DFT results

formula	space group	system	functional	remark	result
LuScNi2Sb2	R3m, No. 160	-	GGA-PBEsol	-	formation energy -0.92 eV/atom
Hf2TiC3	I4/mmm	(110) surface, 11.3 Å film	r2SCAN+SOC	doubtful: it includes the strain energy of another functional's geometry	surface energy γ 1.76 J/m²
Na3Cl2Br	P-6m2	neutral Cu interstitial, 24-atom cell, from the pure elements	GGA-PBE	-	formation energy 3.46 eV
LiCa2Mg2B3N6	Fmmm, No. 69	-	PET-OMat-S (machine-learned potential)	-	formation energy -1.02 eV/atom